{"compound": "CsNa2Cu3P2", "space_group": "R-3m", "method": "r2SCAN", "mean Cs Bader volume [Å³]": 39.4, "mean Na Bader volume [Å³]": 10.4, "mean Cu Bader volume [Å³]": 17.7, "mean P Bader volume [Å³]": 34.2}
{"compound": "Fe3Ni", "space_group": "Immm", "method": "r2SCAN", "mean Fe Bader volume [Å³]": 11.3, "mean Ni Bader volume [Å³]": 12.3}
{"compound": "C12H16O2", "space_group": "P21/c", "method": "r²SCAN+rVV10", "mean C Bader volume [Å³]": 7.9, "mean H Bader volume [Å³]": 6.2, "mean O Bader volume [Å³]": 17.5}
{"compound": "Ni6GeSb", "space_group": "Pmm2", "method": "r2SCAN", "mean Ni Bader volume [Å³]": 10.9, "mean Ge Bader volume [Å³]": 13.1, "mean Sb Bader volume [Å³]": 15.8}
{"compound": "Ca3S2Se", "space_group": "Immm", "method": "r2SCAN", "mean Ca Bader volume [Å³]": 13.5, "mean Se Bader volume [Å³]": 36.7, "mean S Bader volume [Å³]": 33.7}
{"compound": "NaNpRb2S4", "space_group": "P2/m", "method": "r²SCAN+rVV10", "mean Rb Bader volume [Å³]": 27.7, "mean Na Bader volume [Å³]": 9.2, "mean Np Bader volume [Å³]": 18.7, "mean S Bader volume [Å³]": 33.5}
{"compound": "C2GaZr3", "space_group": "P6_3/mmc", "method": "r2SCAN", "mean Zr Bader volume [Å³]": 13.1, "mean Ga Bader volume [Å³]": 25.5, "mean C Bader volume [Å³]": 14.7}
{"compound": "Cu3Y2Zn", "space_group": "Cm", "method": "r2SCAN", "mean Y Bader volume [Å³]": 16.0, "mean Cu Bader volume [Å³]": 19.1, "mean Zn Bader volume [Å³]": 19.1}
{"compound": "C15H16ClCuN3O2", "space_group": "P-1", "method": "r²SCAN+rVV10", "mean N Bader volume [Å³]": 12.2, "mean H Bader volume [Å³]": 5.9, "mean Cu Bader volume [Å³]": 10.9, "mean C Bader volume [Å³]": 10.0, "mean O Bader volume [Å³]": 14.9, "mean Cl Bader volume [Å³]": 33.4}
{"compound": "CdCl6Cs2Zn", "space_group": "Fm-3m", "method": "r²SCAN+rVV10", "mean Cs Bader volume [Å³]": 34.5, "mean Cd Bader volume [Å³]": 15.5, "mean Zn Bader volume [Å³]": 10.4, "mean Cl Bader volume [Å³]": 28.2}
{"compound": "AsCLiMnO7", "space_group": "P2_1", "method": "r²SCAN+U", "mean Li Bader volume [Å³]": 3.4, "mean Mn Bader volume [Å³]": 6.9, "mean C Bader volume [Å³]": 3.4, "mean As Bader volume [Å³]": 7.7, "mean O Bader volume [Å³]": 16.3}
{"compound": "Ge2NSc2V2", "space_group": "I4/mmm", "method": "r2SCAN", "mean Sc Bader volume [Å³]": 11.4, "mean V Bader volume [Å³]": 10.5, "mean Ge Bader volume [Å³]": 27.9, "mean N Bader volume [Å³]": 10.6}